DFT results

formula & symmetry & expt. & functional & remark & K0 [GPa] \\
\hline
AlGa5N6 & No. 146 & - & GFN1-xTB (tight binding) & - & 98 \\
CdHgSe2 & No. 115 & - & LDA & - & 58 \\
Mg & Fm-3m & Mg (P63/mmc): bulk modulus 35.4 GPa (300 K) & GGA-PBE & - & 36 \\
Br2Pb & No. 156 & - & rVV10 & - & 19 \\
Bi2CuMgSr & No. 156 & - & MACE-MPA-0 (machine-learned potential) & - & 39 \\
AsGeNb2 & No. 194 & - & MACE-MPA-0 (machine-learned potential) & doubtful: it relaxed to a cell whose proportions differ from the given one's by over 8% & 141 \\
Ag8Cu7Al & P3m1 & - & PET-OMat-S (machine-learned potential) & - & 104 \\
CdMgSe2 & No. 156 & - & PET-OMAD-S (machine-learned potential) & - & 47 \\
GeSSe & No. 7 & - & SevenNet-0 (machine-learned potential) & doubtful: it relaxed to a cell whose proportions differ from the given one's by over 8% & 16 \\
wurtzite InSb & - & InSb (F-43m): bulk modulus 48.31 GPa & GGA-PBE & - & 38 \\
Ta3W4 & No. 146 & - & PET-MAD-S 1.6 (machine-learned potential) & - & 193 \\
ZrTiGe2 & Amm2 & - & PET-MAD-S 1.6 (machine-learned potential) & - & 108 \\